First-principles data

GGA-PBEsol gives Co5Al3Ga3 [Imm2] a density of electronic states g(E) within roughly 0.4 eV on either side of the Fermi level of 0.499 states/eV per atom and an enthalpy of mixing ΔH_mix from the Immm end members Co5Ga6 and Co5Al6 of -7.373 meV atom⁻¹.
HSE predicts that a neutral vacant N site (next to 1 Al and 3 Ga) in trigonal GaAl2N2P [#156] (24-atom cell) has a density of electronic states g(E) within roughly 0.4 eV on either side of the Fermi level of 0.127 states/eV per atom.
r²SCAN gives a neutral Al interstitial in Ba3AlSn2O9 [P-3m1] (30-atom cell) a density of electronic states g(E) within roughly 0.4 eV on either side of the Fermi level of 0.048 states/eV per atom.
r2SCAN+rVV10 gives a neutral vacant S site (site 2 of 4) in trigonal Hf2TaS4Se2 [#156] (36-atom cell) (remark: doubtful: the average over energy may be far from the value at the Fermi level itself, and can even change the other way) a density of electronic states g(E) within roughly 0.4 eV on either side of the Fermi level of 0.213 states/eV per atom.
BLYP gives V substituting for Mn in MnPd5S [P4/mmm] (1 in 4) a density of electronic states g(E) within roughly 0.4 eV on either side of the Fermi level of 0.558 states/eV per atom, a degree of spin polarisation around E_F of 25.72 %, a total spin magnetic moment of the cell of 16.01 Bohr magnetons and a highest spin moment of any atom of 4.213 Bohr magnetons.
HSE gives La substituting for Y (8-fold site) in Y5Ge3O [P63/mcm] (1 in 20) a density of electronic states g(E) within roughly 0.4 eV on either side of the Fermi level of 0.323 states/eV per atom.
HSE gives trigonal BaSrPt [#156] a density of electronic states g(E) within roughly 0.4 eV on either side of the Fermi level of 0.396 states/eV per atom.
MGGAC gives Co substituting for Cr (site 2 of 2) in SrYCr2O8 [I-4m2] (1 in 6) (remark: doubtful: the run may have ended in a false, metastable or unconverged electronic or spin state) a density of electronic states g(E) within roughly 0.4 eV on either side of the Fermi level of 0.262 states/eV per atom, a degree of spin polarisation around E_F of 73.76 %, a total spin magnetic moment of the cell of 1.979 Bohr magnetons and a highest spin moment of any atom of 0.989 Bohr magnetons.
HSE gives an Al atom occupying a Si lattice site (site 3 of 6) in rhombohedral GeSi3C [#160] (1 in 18) a density of electronic states g(E) within roughly 0.4 eV on either side of the Fermi level of 0.075 states/eV per atom.
r2SCAN+SOC gives Cd substituting for Zn (site 5 of 7) in MgHfZn11 [P-1] (1 in 22) a density of electronic states g(E) within roughly 0.4 eV on either side of the Fermi level of 0.222 states/eV per atom.
r2SCAN+D3(BJ) gives tetragonal YNb2Pd9 [#123] a density of electronic states g(E) within roughly 0.4 eV on either side of the Fermi level of 0.864 states/eV per atom.
LAK gives cubic Nb3Rh [#223] a density of electronic states g(E) within roughly 0.4 eV on either side of the Fermi level of 0.779 states/eV per atom.
optB88-vdW gives hexagonal Zr6CoIn2 [#189] a density of electronic states g(E) within roughly 0.4 eV on either side of the Fermi level of 1.169 states/eV per atom.
HSE predicts that a Zr atom occupying a Pu lattice site (next to 6 B, 2 Pu and 12 Rh) in hexagonal Pu2Ir3Rh3B4 [#191] (1 in 4) has a density of electronic states g(E) within roughly 0.4 eV on either side of the Fermi level of 0.295 states/eV per atom, a degree of spin polarisation around E_F of 5.13 %, a total spin magnetic moment of the cell of 15.07 Bohr magnetons and a highest spin moment of any atom of 4.885 Bohr magnetons.
GGA-PBEsol gives orthorhombic Co5Ni2Ga [#38] a density of electronic states g(E) within roughly 0.4 eV on either side of the Fermi level of 1.047 states/eV per atom, a degree of spin polarisation around E_F of -53.46 % and a highest spin moment of any atom of 1.690 Bohr magnetons.
r2SCAN+SOC gives a neutral Y vacancy (11-fold site) in Y8Ru [P-62m] (27-atom cell) a density of electronic states g(E) within roughly 0.4 eV on either side of the Fermi level of 1.265 states/eV per atom.